Computed values

Task: estimate the r2SCAN meta-GGA result for ScMg2HfPd4 (R-3m, rhombohedral).
Answer: interband imaginary permittivity ε″ at 3 eV 7.1 and interband imaginary permittivity ε″ at 5 eV 7.7